Compound & Symmetry & Case & Method & Remark & Result \\
\hline
(010) HfSi2Ti surface & No. 26 & 5.1 Å film & PET-MAD-S 1.6 (machine-learned potential) & - & γ_surf 2.46 J m⁻² \\
HInO2 & No. 31 & Zn substituting for In (ZnIn), 1 in 8 & PBEsol0 & - & computed energy of the lowest unoccupied state relative to the highest occupied state 0.000 eV; net spin magnetic moment per cell 1 μB; maximum site-projected spin moment 0.214 μB \\
alpha-Ga2O3 & R-3c & (0001) surface, 4.5 Å film & MACE-MPA-0 (machine-learned potential) & - & γ_surf 1.11 J m⁻² \\
Zn3STe2 & P3m1 & (11-20) surface, 4.1 Å film & DFT (PBEsol) & - & CBM depth below vacuum 3.03 eV \\
Al9NbTi2 & No. 12 & neutral Nb on the Ti site (NbTi), 36-atom cell, from the pure elements & PET-OMat-S (machine-learned potential) & - & ΔEf -0.09 eV \\
Al4SSe3 & No. 156 & neutral interstitial Cu (Cu_i), 32-atom cell & PBE+D3 & doubtful & net spin magnetic moment per cell 0.333 μB; maximum site-projected spin moment 0.039 μB \\
AlCu & No. 2 & neutral vacancy on the Al sublattice (VAl) (next to 3 Al and 8 Cu), 30-atom cell, Al-rich & PET-OMat-S (machine-learned potential) & - & ΔEf 1.48 eV \\
Si2Ta & No. 153 & neutral vacancy on the Si sublattice (VSi), 27-atom cell, Ta-rich & r2SCAN meta-GGA & - & ΔEf 1.47 eV \\
(10-10) Bi2Nb3Ti3 surface & No. 155 & 10.8 Å film & r2SCAN meta-GGA & - & workfunction 3.67 eV \\
purple plague (Al2Au) & No. 225 & (111) slab, 3.5 Å film & DFT-LDA & - & γ_surf 1.06 J m⁻² \\
(100) GeO4Sn surface & No. 113 & 9.3 Å film & DFT (PBE) & - & valence band maximum below the vacuum level 7.90 eV \\
(010) InN2Sc surface & No. 59 & 9.0 Å film & RPBE & - & valence band maximum below the vacuum level 3.93 eV \\